DFT results

ordered Hf0.5Zr0.5RhAs in R3m by PET-MAD-S 1.6+D3(BJ) (machine-learned potential) -> E_form -1.13 eV atom⁻¹
YGe2TaO8 in I-4m2 by PET-OMat-S (machine-learned potential) -> volume per atom 12.2 A^3/atom
ordered Mg0.5Zn0.5BeS2 in P-42m, (001) biaxial strain, ε = +1% by SOGGA (remark: without LO-TO splitting) -> highest optical phonon frequency at Γ 555 cm-1
AgAsO3 in C2/m by HISS+SOC (remark: doubtful) -> hole effective mass mh* harmonically averaged over directions 1.111 m_0
LaZnSi in P-6m2, (0001) biaxial strain, ε = +2% by HSE06 hybrid DFT (remark: without LO-TO splitting) -> highest optical phonon frequency at Γ 293 cm-1
NaAlPH in P63mc, at a pressure of 2.5 GPa by AM05 -> average ε∞ 5.976, zero-frequency electronic refractive index (directional average) 2.445, birefringence (ne − no) -0.399
FrLuTe2 in P63/mmc by r2SCAN meta-GGA -> hole effective mass mh* harmonically averaged over directions 0.411 m_0
Cd2AuAg6Zn3 in C2/m by HSE06 hybrid DFT -> electronic DOS in a window of about ±0.4 eV centered on the Fermi energy 0.235 states/eV per atom, mixing enthalpy with respect to P4/mmm AuAg2Zn and P4/mmm CdAg2Zn 5.122 meV per atom